DFT results

Q: What does DFT (r2SCAN) give for an orthorhombic aluminum orthoarsenate(1 0 0) slab in Cmmm?
A: The E_vac − E_VBM is 7.94 eV.

Task: estimate the r2SCAN+rVV10 result for a tetragonal ordered In₀.₅Al₀.₅P(1 1 0) slab in I4̄2d.
Answer: surface energy σ 1.00 J/m^2